Formula; Case; Theory; Remark; Electronic energy of TS1 (Si–F bond formation and 2 H transfers) relative to the separated reactants [kJ mol⁻¹]
splitting of the Si–Br bond in Si(SiH₃)₃–Br (a cluster mimicking Si after halogen-based etching) on reaction with HF under aqueous conditions; 3 additional explicit water molecules, 1 M etchant, associative mechanism; ωB97M-V/SMD//B3LYP-D4; this method missed its lab check; -17.8